DFT results

Calculations on an O atom (bonded to 2 In and 1 Ga; 1.63 Å from the defect) at interstitial H (charge +1; as a hydroxyl; nearest metals In at 2.6 Å, In at 2.6 Å, Ga at 2.6 Å, Ga at 2.7 Å and In at 3.0 Å) in amorphous In-Ga-Zn-O (In:Ga:Zn = 3:2:1) with r2SCAN meta-GGA (remark: such values missed their lab check; a learned potential made the glass) yield a ¹⁷O C_Q of 3.03 MHz and an electric field gradient asymmetry parameter of 0.30.
With DFT (PBEsol), we obtain for the band of the Hf-O stretch of OH bonded to Hf (one mode per cell) at the reacting site before the step O-H* + SiCl4 → O-SiCl3* + HCl on hydroxylated (-111)-oriented monoclinic HfO2 surface with 2.3 × 10¹⁴ terminal and 2.3 × 10¹⁴ bridging OH per cm² (1.3 nm² cell) (remark: such values missed their lab check in r2SCAN+rVV10; less sure, as it couples to atoms that were held) a ν̃_harm of 513 1/cm.
With r²SCAN+rVV10, we obtain for the reaction Ge-Ge + NH3 → Ge-NH2 + H-Ge of one molecule with one Ge-Ge bond in non-crystalline GeSe (at one 2.5 Å bond picked for a low transition state and for a low product, with the attacked Ge bonded to 3 Se and 1 Ge, and the leaving Ge to 4 Ge at angles of 82°, 107° and 112° to the bond, at the transition state) (remark: a learned potential made the glass) an attacked-Ge Bader charge of 1.25 e, a partial charge (Bader) on the leaving Ge of 0.12 e, a partial charge (Bader) on the molecule's N of -1.32 e and an AIM charge on the hydrogen atom being transferred of 0.04 e.
With ωB97M-V//ωB97X-D3(BJ), we obtain for the gas-phase dissociation Mn(OH)(acac)⁻ → Mn(OH) + acac⁻ (acac: acetylacetonato) (remark: not checked against measurements; spin-contaminated) an energy change on dissociation at 0 K of 2.17 eV.